Calculated properties

| Compound | Symmetry | Case | Theory | Remark | Result |
|---|---|---|---|---|---|
| HfO2 | Pca21 | Mg on Hf's site next to Sc on Hf's site, charge 0, spin 1/2, about C1 symmetry, nucleus: Hf with 7 O at 2.07 to 2.23 Å, 2.12 Å from the atom with the most spin | HSE | a lower, rearranged state exists; the electron may be partly the host's own; the isotropic part lacks core polarization | principal component of A(¹⁷⁷Hf) with the smallest absolute value -19.1 MHz; ¹⁷⁷Hf A-tensor eigenvalue of intermediate magnitude -19.4 MHz; hafnium-177 hyperfine interaction tensor eigenvalue farthest from zero -21.4 MHz |
| β-Ga2O3 | C2/m | Li on Ga's site next to Li on Ga's site, charge -1, spin 1/2, on the Ga site with 4 O at a mean 1.84 Å and the Ga site with 4 O at a mean 1.84 Å, about C2 symmetry, nucleus: Ga with 6 O at 1.92 to 2.11 Å, 4.46 Å from the atom with the most spin, mean of 2 alike | DD-PBE0 on HSE06 geometries | the isotropic part lacks core polarization | isotropic hf interaction constant a of ⁶⁹Ga -1.93 MHz; dipolar hyperfine coupling T(⁶⁹Ga) (A∥ = A_iso + 2T) 0.15 MHz |
| ruthenium oxide | P42/mnm, #136 | migration of the phosphorus interstitial, in the fastest direction, within the (001) plane, under 1 bar each of PH3 and H2, as if the solution stayed dilute and no compound formed | r2SCAN+rVV10 + harmonic transition-state theory on rescaled r2SCAN geometries and vibrations | not checked against measurements; run without spin, though r2SCAN would give the crystal moments; one saddle of the network is mostly a move of host atoms, with an assumed prefactor; a lower path may have been missed; beyond the dilute limit, so only a formal value | log10 permeability in atoms/(m·s) at 100 °C 2.1; log10 permeability in atoms/(m·s) at 400 °C 11.1; log10 permeability in atoms/(m·s) at 800 °C 15.4 |
| diamond-cubic Ge | Fd-3m | In on Ge's site next to Si on Ge's site, at the measured lattice, charge -1, C3v symmetry, local vibrational mode: the 2nd highest of 2, mainly a stretch of In-Si | RPBE | - | harmonic frequency calculated in the 64-atom host supercell with one k-point 363 cm-1 |